| Compound | Symmetry | expt. | Method | Result |
|---|---|---|---|---|
| B2 CuZn | - | - | optB88-vdW | density of states within about 0.2 eV of the Fermi level 0.251 states/eV per atom; mean Fermi velocity 13.04 10⁵ m/s |
| Mg2Si | Fm-3m | formation enthalpy = -63.59 kJ/mol (cubic) | r2SCAN | energy of formation -0.2 eV/atom |